r2SCAN+rVV10 run on HfZr3O [Pm-3m] finished: magnetic moment = 0.00 μB per atom
r2SCAN meta-GGA run on α-Ta3Ge finished: compression modulus = 211 GPa
r2SCAN+rVV10 run on AgCdGaTe3 [Cc] finished: V/N = 31.7 Å³ per atom
r2SCAN+rVV10 run on RhCd12As23 [P1], (1-10) slab (remark: may be polar) finished: surface formation energy = 0.70 J m⁻²
r2SCAN meta-GGA run on KInTe2 [I4/mcm] finished: mass density = 4.82 g/cm^3, E_compound − E_competing phases = -74 meV atom⁻¹, atomization energy per atom = 2.84 eV per atom
r2SCAN meta-GGA run on LaCu4Al2 [Pnma] finished: mass density = 6.72 g/cm^3, E_compound − E_competing phases = 23 meV atom⁻¹, atomization energy per atom = 4.14 eV per atom, D(EF) = 0.34 per eV per atom
r2SCAN meta-GGA run on Sr5O4 [I4/m] finished: magnetic moment = 0.00 μB per atom
r2SCAN+rVV10 run on GeSiS4 [I-4] finished: magnetic moment = 0.00 μB per atom